| Crystal | Symmetry | Theory | Computed VBM–CBM gap [eV] |
|---|---|---|---|
| RuSe<sub>8</sub>Ta<sub>3</sub> | Imm2, orthorhombic | HSE06 | 0.00 |
| BaGe<sub>2</sub>In<sub>3</sub> | C2/m, monoclinic | r2SCAN | 0.00 |
| CrF<sub>2</sub>SeSn | P4/mmm, tetragonal | HSE06 | 0.00 |
| HKO<sub>4</sub>RaSi | P2<sub>1</sub>, monoclinic | HSE06 | 5.39 |